At the HSE06 level, an Ag(Nb) center in amorphous niobium-oxygen (28.6 at.% Nb and 71.4 at.% O) (mean of the individual site values) (remark: this method failed its lab check; a learned potential made the glass; only 1 of 6 sites gave a value) shows an effective Hubbard U in charge state -1 of 0.74 eV.